DFT results

Zr3VC2P2 [P-3m1]; PET-MAD-S 1.6 (machine-learned potential); bulk modulus 171 GPa